At the PET-OMat-S (machine-learned potential) level, Al5InAs6 [No. 162] (-2% strain applied along the [1-100] axis) (remark: without LO-TO splitting) shows a top zone-centre optical mode of 281 1/cm.